Calculated properties

r²SCAN+rVV10 predicts that 1,2,4-triazole adsorbed on Mo(110), with half a layer of O in threefold hollows (2×1) (intact molecule, surface coverage 0.89 nm^-2) has a shortest bond from adsorbate N to surface Mo of 2.27 angstrom, a d_min(H···O) for N-H···O hydrogen bonds donated by the adsorbate of 1.95 angstrom, a maximum adsorption-induced C–N bond length change of -0.019 angstrom, a maximum adsorption-induced N–H bond length change of 0.017 angstrom and a largest adsorption-induced change in N-N bond length of 0.010 angstrom.